Calculated properties

DD-PBE0 on HSE06 geometries run on zinc-blende Si0.5Ge0.5, Pd-for-Si substitution, chemically ordered alloy, defect charge +1, spin state S = 1/2, approximate point group C3v (remark: sensitive to the k-mesh) finished: total spin-up minus spin-down population of the Ge atoms = 0.53 electrons, total spin-up minus spin-down population of the Pd atoms = 0.19 electrons, total spin-up minus spin-down population of the Si atoms = 0.28 electrons
PBEsol on HSE06 geometries run on A-type La2O3, Ge–H complex (Ge_La–H_i), net charge +1, electron spin 1/2, roughly Cs local symmetry (remark: this charge is never the stable one) finished: total spin-up minus spin-down population of the Ge atoms = 0.31 electrons, total spin-up minus spin-down population of the H atoms = 0.10 electrons, total spin-up minus spin-down population of the La atoms = 0.09 electrons, total spin-up minus spin-down population of the O atoms = 0.51 electrons